Calculations on substitutional N at the O site in amorphous InGaZnO₄ quenched at 270 K/ps (original local environment of the O site: 1 Ga at 1.87 Å, 2 Zn at 2.03 and 2.05 Å, 1 In at 2.26 Å) with DD-PBE0 (remark: a learned potential made the glass; not checked against measurements, and a related check on crystals missed; one site in one model) yield a (+/−) CTL below the CBM of 1.54 eV and a (+/−) CTL above the VBM of 1.96 eV.